According to r²SCAN, an O atom (bonded to 1 In and 2 Ga at 1.84 to 2.08 Å) in InGaZnO₄ in a low-density amorphous state at 4.75 g/cm³ (pristine, quenched model 6) (remark: such values missed their lab check; a learned potential made the glass) has a ¹⁷O NMR quadrupolar coupling parameter C_Q of 5.72 MHz and an EFG tensor asymmetry of 0.78.